Task: estimate the WC result for the (010) surface of ZrTiNbN3 [Imm2] (4.4 Å film).
Answer: electronic DOS in a window of about ±0.2 eV centered on the Fermi energy 0.469 states/eV per atom

Q: What does DFT-LDA give for a 2D sheet of Ge2CO2 [I-4m2] (4-layer slab)?
A: The conduction band minimum below the vacuum level is 6.53 eV.

Task: estimate the DFT-LDA result for a ScGaN2(11-20) slab [R-3m] (7.7 Å thick).
Answer: E_surf 2.60 J/m^2

Task: estimate the DFT (PBE) result for AlGaP2 [P-4m2].
Answer: frequency of the highest optical mode at Γ in the computed cell 423.5 cm^-1 and ΔE_mix vs. F-43m AlP and F-43m GaP 3.082 meV atom⁻¹

Task: estimate the DFT (PBE) result for a neutral S vacancy (site 2 of 3) in Cd5S3Se2 [R3m] (30-atom cell).
Answer: mean outward relaxation of the nearest neighbours around the defect -0.227 angstrom and largest displacement magnitude among host-lattice atoms 0.612 angstrom

Task: estimate the DFT (PBE) result for the (110) surface of PdNiZn2 [Pmmm] (4.3 Å film).
Answer: E_surf 1.22 J/m^2

Q: What does DFT (PBE) give for a mercury-for-aluminum substitution (HgAl) (next to 1 Al and 3 Te) in a sheet of Al2TeSe (substituted fraction x = 1/18) (remark: doubtful)?
A: The vacuum work function is 5.26 eV.

Q: What does DFT (PBE) give for a film with its surfaces parallel to the (100) planes of cobalt aluminide (about 8 Å thick, orientation given in the ordered crystal's axes, with gallium in place of the outermost aluminum)?
A: The calculated energy band gap is 0.00 eV.